At the B3PW91 level, SbAsTe3 [#12] shows a calculated direct gap Eg,dir of 0.625 eV.
At the TM level, BeCa3N2O [#123] shows a calculated direct gap Eg,dir of 1.258 eV.
According to DFT-HSE06, 1:2 ordered perovskite Ta2MgBa3O9 (pressure: 3 GPa) has a calculated direct gap Eg,dir of 5.107 eV.
According to DFT-HSE06, Ta3NaK2O9 [#164] (under biaxial strain of -2.4% in the (0001) plane, other dimensions fixed) has a calculated direct gap Eg,dir of 3.938 eV, an E(ε) − E(0) of 24.47 meV/atom and an average of the two in-plane principal stresses (tension taken as positive) of -13.32 GPa.
According to HSE12s, BiGaRh2Nb2 [#122] has a calculated direct gap Eg,dir of 1.069 eV, an orientationally averaged effective hole mass (harmonic average) of 0.567 m_0, a Hill shear modulus of 70.09 GPa, a Hill-averaged Young's modulus of 185.4 GPa, a second-order elastic constant C11 of 257.4 GPa and a second-order elastic constant C12 of 135.0 GPa.
According to DFT-r2SCAN, BeSiP2 [#38] has a calculated direct gap Eg,dir of 0.521 eV.
At the rVV10 level, C6H10O6 [#5] shows a calculated direct gap Eg,dir of 4.084 eV.
According to SCAN0, GaHgCsF6 [#149] ([11-20], [1-100] shear strain component = +1.5%) has a calculated direct gap Eg,dir of 6.227 eV.
At the evGW0@r2SCAN level, Ti2ZrBa3O9 [#38] shows a calculated direct gap Eg,dir of 3.990 eV.
At the WC level, Sn3Zn3Se5Te [P3m1] (remark: doubtful: the gap is so narrow that the bands may be crossed or inverted) shows a calculated direct gap Eg,dir of 0.760 eV.
At the DFT-HSE06 level, ordered Rb0.4Na0.6Br [#12] shows a calculated direct gap Eg,dir of 5.020 eV.
At the HSE06+D3(BJ) level, C3H6Cl6Si3 [#2] shows a calculated direct gap Eg,dir of 6.775 eV and an orientationally averaged effective hole mass (harmonic average) of 2.780 m_0.
At the rVV10 level, PbIn2Cl2Br2 [#12] shows a calculated direct gap Eg,dir of 1.796 eV.
At the DD-RSH-CAM level, Rb3K2LiAs2 [R-3m] shows a calculated direct gap Eg,dir of 1.637 eV.
At the r2SCANh level, PbCsBr3 [#127] (ε_[100] = -3%, uniaxial) shows a calculated direct gap Eg,dir of 2.679 eV.
At the DD-RSH-CAM level, HfSrP2O8 [#164] shows a calculated direct gap Eg,dir of 8.414 eV.
At the DFT-HSE06 level, In4Ba3O9 [#155] shows a calculated direct gap Eg,dir of 3.067 eV.
According to HSE06+D3(BJ), C3H12GaN [R3m] has a calculated direct gap Eg,dir of 7.013 eV.
At the DFT-HSE06 level, AlGa2As3 [#36] (-1.5% axial strain along [100] at fixed cross-section) shows a calculated direct gap Eg,dir of 1.836 eV, an E(ε) − E(0) of 2.470 meV/atom and a uniaxial tensile stress (negative in compression) of -2.226 GPa.
At the r2SCAN+D3(BJ) level, C6H16O14 [P-1] (-0.5% biaxial strain in the (001) plane) shows a calculated direct gap Eg,dir of 5.916 eV.
According to DFT-HSE06, AuAsF6 [#225] has a calculated direct gap Eg,dir of 2.185 eV.
At the DFT-HSE06 level, YbRbSe2 [#166] (under biaxial strain of +1% in the (0001) plane, other dimensions fixed) (remark: 4f levels left out) shows a calculated direct gap Eg,dir of 3.608 eV and an E(ε) − E(0) of 1.810 meV/atom.
At the HSE06@PBE level, HfZnO3 [#148] (pressure: 6 GPa) shows a calculated direct gap Eg,dir of 6.266 eV.
According to PBE0, Ba4P2S [#227] has a calculated direct gap Eg,dir of 2.458 eV.